DFT results

crystal & space group & system & method & formation enthalpy [eV] \\
\hline
ordered PbS0.5Se0.5 & #47 & neutral point defect V(Se), under +0.75% of biaxial strain in the (100) plane ({110} on the underlying cubic axes), 32-atom cell, from the pure elements & GGA-PBE & 2.02 \\